Calculations on La-doped, O-deficient tetragonal HfO2 (P42/nmc) with La on 18.8% of cation sites and compensating vacancies on 4.69% of O sites (stress-free, one quasi-random Hf26La6O61 cell) with r²SCAN+rVV10 (remark: the tetragonal cell is distorted, and is tetragonal only on average) yield an effective number of nearest neighbors of La of 7.5, an average bond length of La of 2.446 Å, an effective number of nearest neighbors of Hf of 6.5, an average bond length of Hf of 2.132 Å, an effective number of nearest neighbors of O of 3.3 and an average bond length of O of 2.159 Å.
Calculations on La–Ce co-doped polar o-phase ZrO2 (Pca2_1) with La on 6.25% and Ce on 3.12% of cation sites, compensated by vacancies on 1.56% of O sites (stress-free, one quasi-random Zr29La2CeO63 cell) with r²SCAN+rVV10 yield an effective number of nearest neighbors of La of 6.7, an average bond length of La of 2.399 Å, an effective number of nearest neighbors of Zr of 6.6, an average bond length of Zr of 2.145 Å, an effective number of nearest neighbors of Ce of 6.9 and an average bond length of Ce of 2.281 Å.
With r²SCAN+rVV10, we obtain for La–Si co-doped polar o-phase HfO2 (Pca2_1) with La on 6.25% and Si on 3.12% of cation sites, compensated by vacancies on 1.56% of O sites (stress-free, one quasi-random Hf29La2SiO63 cell) (remark: a more distorted form of the stress-free polar phase is lower) an effective number of nearest neighbors of La of 6.8, an average bond length of La of 2.383 Å, an effective number of nearest neighbors of Hf of 6.6, an average bond length of Hf of 2.127 Å, an effective number of nearest neighbors of Si of 4.8 and an average bond length of Si of 1.752 Å.
Calculations on antipolar orthorhombic (Pbca) ZrO2 with La on 12.5% of the cation sites and compensating vacancies on 3.12% of the O sites, with the dopants filling adjacent cation planes in turn, normal to the polar phase's a axis (stress-free, Zr28La4O62 cell) with r²SCAN+rVV10 yield an effective number of nearest neighbors of La of 7.0, an average bond length of La of 2.439 Å, an effective number of nearest neighbors of Zr of 6.5, an average bond length of Zr of 2.141 Å, an effective number of nearest neighbors of O of 3.2 and an average bond length of O of 2.153 Å.
With r²SCAN+rVV10, we obtain for tetragonal (P42/nmc) HfO2 with La on 12.5% of the cation sites, Ce on 6.25% of the cation sites and compensating vacancies on 3.12% of the O sites (stress-free, one quasi-random Hf26La4Ce2O62 cell) (remark: the tetragonal cell is distorted, and is tetragonal only on average) an effective number of nearest neighbors of La of 7.3, an average bond length of La of 2.431 Å, an effective number of nearest neighbors of Hf of 6.6, an average bond length of Hf of 2.135 Å, an effective number of nearest neighbors of Ce of 7.1 and an average bond length of Ce of 2.320 Å.
Calculations on the tetragonal P42/nmc phase of Hf0.5Zr0.5O2 with La (3.12% of cation sites) and Y (3.12% of cation sites), charge-balanced by vacancies on 1.56% of the O sublattice (stress-free, one quasi-random Hf15Zr15LaYO63 cell) with r²SCAN+rVV10 (remark: the tetragonal cell is distorted, and is tetragonal only on average) yield an effective number of nearest neighbors of La of 7.4, an average bond length of La of 2.442 Å, an effective number of nearest neighbors of Hf of 6.4, an average bond length of Hf of 2.128 Å, an effective number of nearest neighbors of Zr of 6.6 and an average bond length of Zr of 2.149 Å.
Calculations on P21/c HfO2 co-doped with 6.25% La on the cation sublattice and 3.12% F on the anion sublattice (stress-free, one quasi-random Hf30La2O62F2 cell) with r²SCAN+rVV10 yield an effective number of nearest neighbors of La of 6.7, an average bond length of La of 2.348 Å, an effective number of nearest neighbors of Hf of 6.7, an average bond length of Hf of 2.128 Å, an effective number of nearest neighbors of O of 3.4 and an average bond length of O of 2.135 Å.